First-principles data

Calculations on Hf4TiVN4 [Cm] with HSE06 yield a calculated bandgap energy of 0.0 eV.